{"compound": "Y3Au2Al3", "space_group": "P-62m, #189", "method": "DFT-r2SCAN", "DOS at EF with SOC [per eV per atom]": 0.55}
{"compound": "Co6NiPt", "space_group": "C2/m, #12", "method": "DFT-r2SCAN", "DOS at EF with SOC [per eV per atom]": 0.76, "atomisation energy per atom including spin-orbit effects [eV/atom]": 4.71}
{"compound": "YTa2CrC4", "space_group": "Cmcm, #63", "method": "DFT-r2SCAN", "DOS at EF with SOC [per eV per atom]": 0.25, "atomisation energy per atom including spin-orbit effects [eV/atom]": 7.09}
{"compound": "PbMgPuO6", "space_group": "P-31c, #163", "method": "DFT-r2SCAN", "DOS at EF with SOC [per eV per atom]": 0.22}
{"compound": "V2IrGa", "space_group": "Immm, #71", "method": "DFT-r2SCAN", "DOS at EF with SOC [per eV per atom]": 0.46}
{"compound": "Hf2NiPd3", "space_group": "P4mm", "method": "DFT-r2SCAN", "DOS at EF with SOC [per eV per atom]": 0.65}
{"compound": "Lu3HgN", "space_group": "Pm-3m, #221", "method": "DFT-r2SCAN", "DOS at EF with SOC [per eV per atom]": 0.11}
{"compound": "Hf2Al6Si", "space_group": "C2/m, #12", "method": "DFT-r2SCAN", "DOS at EF with SOC [per eV per atom]": 0.41, "atomisation energy per atom including spin-orbit effects [eV/atom]": 4.54}
{"compound": "epsilon-tricopper antimonide", "method": "DFT-r2SCAN", "DOS at EF with SOC [per eV per atom]": 0.26}
{"compound": "Hf2Rh5Ir", "space_group": "Pbam", "method": "DFT-r2SCAN", "DOS at EF with SOC [per eV per atom]": 0.79, "atomisation energy per atom including spin-orbit effects [eV/atom]": 6.38}
{"compound": "Li2AgSn", "space_group": "F-43m", "method": "DFT-r2SCAN", "DOS at EF with SOC [per eV per atom]": 0.26}
{"compound": "TiPd12Au3", "space_group": "P4/mmm, #123", "method": "DFT-r2SCAN", "DOS at EF with SOC [per eV per atom]": 1.03}
{"compound": "Nb12IrAu3", "space_group": "Pmmm, #47", "method": "DFT-r2SCAN", "DOS at EF with SOC [per eV per atom]": 1.23}
{"compound": "Ti4AuZnN2", "space_group": "P-6m2, #187", "method": "DFT-r2SCAN", "DOS at EF with SOC [per eV per atom]": 0.37}
{"compound": "WMo2NiB3", "space_group": "Cmcm, #63", "method": "DFT-r2SCAN", "DOS at EF with SOC [per eV per atom]": 0.33}
{"compound": "Bi7Sb3", "space_group": "R3m", "method": "r2SCAN+rVV10", "DOS at EF with SOC [per eV per atom]": 0.07}
{"compound": "YSbTe", "space_group": "I4/mmm, #139", "method": "r2SCAN+rVV10", "DOS at EF with SOC [per eV per atom]": 0.13}
{"compound": "NbRhPdAu", "space_group": "I-4m2", "method": "DFT-r2SCAN", "DOS at EF with SOC [per eV per atom]": 0.42}
{"compound": "Heusler YAu2In", "space_group": "Fm-3m, #225", "method": "DFT-r2SCAN", "DOS at EF with SOC [per eV per atom]": 0.39}
{"compound": "Ba2Au4GaSn3", "space_group": "P-4m2, #115", "method": "DFT-r2SCAN", "DOS at EF with SOC [per eV per atom]": 0.44}
{"compound": "Sr4AuSb2", "space_group": "R-3m, #166", "method": "r2SCAN+rVV10", "DOS at EF with SOC [per eV per atom]": 0.54}
{"compound": "Eu2YbCoC4", "space_group": "C2/m, #12", "method": "DFT-r2SCAN", "DOS at EF with SOC [per eV per atom]": 1.02}
{"compound": "ScZnGaSn", "space_group": "Pmmm, #47", "method": "DFT-r2SCAN", "DOS at EF with SOC [per eV per atom]": 0.41}
{"compound": "Y3Co2Pt", "space_group": "P4/mmm, #123", "method": "DFT-r2SCAN", "DOS at EF with SOC [per eV per atom]": 0.37, "atomisation energy per atom including spin-orbit effects [eV/atom]": 4.94}
{"compound": "SrCu6Sn6", "space_group": "Immm, #71", "method": "DFT-r2SCAN", "DOS at EF with SOC [per eV per atom]": 0.31}
{"compound": "CaAg5Sn2", "space_group": "Immm, #71", "method": "DFT-r2SCAN", "DOS at EF with SOC [per eV per atom]": 0.37}
{"compound": "Hf2Mo3Si4", "space_group": "P2_1/c, #14", "method": "DFT-r2SCAN", "DOS at EF with SOC [per eV per atom]": 0.58}
{"compound": "La2AlSn", "space_group": "Amm2, #38", "method": "DFT-r2SCAN", "DOS at EF with SOC [per eV per atom]": 0.49}
{"compound": "Rb2AcOsO6", "space_group": "Fm-3m", "method": "DFT-r2SCAN", "DOS at EF with SOC [per eV per atom]": 0.43}
{"compound": "NbVPt2", "space_group": "Cmmm", "method": "DFT-r2SCAN", "DOS at EF with SOC [per eV per atom]": 0.61, "atomisation energy per atom including spin-orbit effects [eV/atom]": 5.96}
{"compound": "Hf2Te3", "space_group": "P2_1/m, #11", "method": "r2SCAN+rVV10", "DOS at EF with SOC [per eV per atom]": 0.20}
{"compound": "Pt5Al2Si", "space_group": "Pbam", "method": "DFT-r2SCAN", "DOS at EF with SOC [per eV per atom]": 0.39, "atomisation energy per atom including spin-orbit effects [eV/atom]": 5.48}